DFT results

crystal	space group	functional	remark	enthalpy of mixing ΔH<sub>mix</sub> from the Imm2 end members In<sub>2</sub>Ga<sub>3</sub>P<sub>5</sub> and Al<sub>2</sub>Ga<sub>3</sub>P<sub>5</sub> [meV atom⁻¹]
aluminum indium gallium phosphide (AlInGa3P5)	Cm	DFT-LDA	doubtful: it includes the strain energy of another functional's geometry	1.207